Calculated properties

| Formula | Symmetry | Case | Method | Remark | Result |
|---|---|---|---|---|---|
| Pt2Si (diplatinum silicide) | I4/mmm | - | DFT-r2SCAN | - | density of states within about 0.2 eV of the Fermi level 0.238 states/eV per atom; mean Fermi velocity 11.06 10⁵ m/s; shear modulus (Hill average) 70.13 GPa; Young's modulus (Hill average) 190.8 GPa; elastic constant C11 315.4 GPa; elastic constant C12 218.1 GPa |
| RuSr2S4 | I4/mmm | - | vdW-DF-cx | - | density of states within about 0.2 eV of the Fermi level 0.691 states/eV per atom |
| La3Cu2Sn4 | C2/m | on the lattice of La3Au2Sn4 | DFT-PBEsol | - | density of states within about 0.2 eV of the Fermi level 0.423 states/eV per atom; shear modulus (Hill average) 34.42 GPa; Young's modulus (Hill average) 84.96 GPa; Poisson's ratio (Hill average) 0.234; longitudinal speed of sound in a polycrystal 3.770 km/s; transverse speed of sound in a polycrystal 2.221 km/s |
| Fe2Si (diiron silicide) | P-3m1 | uniaxially strained by +1.6% along [0001], zero transverse strain | LDA+SOC | - | density of states within about 0.2 eV of the Fermi level 0.707 states/eV per atom; largest spin moment on one atom 2.417 μB; largest orbital moment on one atom, in size 0.050 μB |
| TaNb3As2P2 | C2 | +4.5% biaxial strain in the (001) plane | DFT (LDA) | - | density of states within about 0.2 eV of the Fermi level 0.213 states/eV per atom |
| PtPdTm2P2 | P-4m2 | - | DFT-r2SCAN | doubtful: the average over energy may be far from the value at the Fermi level itself, and can even change the other way | density of states within about 0.2 eV of the Fermi level 1.018 states/eV per atom |
| BaLuMn2O6 | P4/mmm | - | DFT-PBEsol | - | density of states within about 0.2 eV of the Fermi level 0.158 states/eV per atom; spin polarisation near the Fermi level 45.55 %; largest spin moment on one atom 3.099 μB; shear modulus (Hill average) 99.23 GPa; Young's modulus (Hill average) 251.0 GPa; elastic constant C11 300.7 GPa |
| YGe | F-43m | - | DFT-r2SCAN | - | density of states within about 0.2 eV of the Fermi level 1.890 states/eV per atom; mean Fermi velocity 1.814 10⁵ m/s; energy relative to the Cmcm structure 1034 meV/atom |